Simulation summary

crystal  symmetry  method  ε1 at 633 nm  imaginary part of the dielectric function at 633 nm
Pr3 Pt3 Sb4  #220  DFT-r2SCAN  12  9.6
Ag1 Ga1 Sc1  #12  DFT-r2SCAN  -2.0  13
P3 Ti4  #220  DFT-r2SCAN  -4.6  16
Ba2 Ca1 Cu1 Sr1  #123  DFT-r2SCAN  -7.4  5.9
Ca1 Rh1 Si1  #14  DFT-r2SCAN  -0.68  16
Cu2 Mg5 Sr1  #71  DFT-r2SCAN  -16  12
Mn4Ir7Ge6  Im-3m  DFT-r2SCAN  16  16
Au2 Ge4 Pd2 Sr3  #71  DFT-r2SCAN  -3.3  9.5
Ti2Ni-type Mg2Pd  -  DFT-r2SCAN  -12  10
URu4B4  I41/acd  DFT-r2SCAN  7.5  32
Ga1 Ir1 Rh1 Ti1  #216  DFT-r2SCAN  15  22
ordered Nb3In0.75Ga0.25  #47  DFT-r2SCAN  -3.5  27
HoZn3  Pnma  DFT-r2SCAN  -2.1  20
Ca2 La1 Zn6  #191  DFT-r2SCAN  -14  7.8
C3 O1 Sc8 Se4  #166  DFT-r2SCAN  11  5.1
Cu1 Fe3 Ti4  #123  DFT-r2SCAN  4.6  21